Calculations on Mn-site Fe in rutile manganese(II) fluoride (on 1 of 8 sublattice sites) with DFT-PBEsol yield a total spin moment per cell of 1 μB and a maximum local spin moment of 4.415 μB.
With revPBE, we obtain for a (10-10)-oriented surface of wurtzite boron nitride (t_film = 8.9 Å) an E_vac − E_CBM of 2.55 eV. Experimentally, BN (cubic, F-43m) has an electron affinity of -0.3 eV.
With DFT (LDA), we obtain for Ir-site Mn in A15 V₃Ir (Pm-3n) (on 1 of 8 sublattice sites) a density of states N(E) averaged over approximately EF ± 0.4 eV of 0.772 states/eV per atom.
Calculations on ordered GaP₀.₂₅Sb₀.₇₅ (Cm) with MACE-MPA-0 (machine-learned potential) yield an enthalpy of formation of -0.19 eV atom⁻¹.